Calculated properties

alpha-Ti (at p = 3 GPa) was studied in r2SCAN meta-GGA, where its lowest Γ-point phonon frequency excluding acoustic modes (imaginary reported as negative) equals 148.9 cm^-1.

Within GGA-PBEsol, AlRhTaTi (P4mm, No. 99) is found to have a lowest Γ-point phonon frequency excluding acoustic modes (imaginary reported as negative) of 116.8 cm^-1, an e-ph resistivity at 300 K (I ∥ ab) of 38.70 μΩ·cm, a phonon-limited electrical resistivity ρc at 300 K of 47.27 μΩ·cm, a λ of 0.422 and an electron mean free path at 300 K of 4.291 nm.